Within PBEsol on rescaled r2SCAN geometries, a free-standing 0.77 nm thick (0001) film of Al3Ir (P63/mmc) (6 atomic layers, both faces Al-terminated and cut 1.32 Å above the next Al/Ir layer) is found to have a N(EF) of 0.346 states/(eV atom).
Within r2SCAN on PBEsol geometries, niobium atoms randomly occupying nickel lattice sites in NiSi (nickel monosilicide) (Pnma) (Ni-site fraction 6%, overall site fraction 3.1/100) is found to have a N(EF) of 0.31 states/(eV atom).
Within PBEsol, randomly placed Ge atoms on Al sites in RuAl (Pm-3m) (25.0 per 100 lattice sites, or 50% of the Al sites) is found to have a N(EF) of 0.53 states/(eV atom).
Randomly placed Zr atoms on Al sites in NiAl (Pm-3m) (11.8 per 100 lattice sites, or 24% of the Al sites) was studied in LDA on PBEsol geometries, where its N(EF) equals 0.52 states/(eV atom).
Within RPBE on rescaled r2SCAN geometries, a freestanding 3.06 nm (11-20) film of WC (tungsten carbide) (P-6m2) (thickness of 21 atomic planes) (remark: functionals differ widely on its moments) is found to have a N(EF) of 0.215 states/(eV atom).
Randomly placed Ti atoms on Sc sites in Al3Sc (Pm-3m) (2.9 per 100 lattice sites, or 12% of the Sc sites) was studied in LDA on PBEsol geometries, where its N(EF) equals 0.33 states/(eV atom).
Within LDA on PBEsol geometries, rhodium atoms randomly occupying tungsten lattice sites in W (tungsten) (Im-3m) (12.0 for every 100 atomic sites of the perfect crystal) is found to have a N(EF) of 0.70 states/(eV atom).
Within PBEsol + non-self-consistent spin-orbit coupling on rescaled r2SCAN geometries, a free-standing 1.01 nm diameter [0001] nanowire of NbSi2 (P6222) (36 atoms per repeat, as Nb12Si24) (remark: partly reconstructed from the ideal cut; functionals differ widely on its moments; its moments gain little, and may vanish with more k-points) is found to have a N(EF) of 0.673 states/(eV atom).